DFT results

Crystal  Space group  Theory  Remark  ⟨d⟩ from the Se site to its 2 NNs [angstrom]
Sr2RuFeSe6  C2/m  DFT (PBEsol)  not the ground state  2.509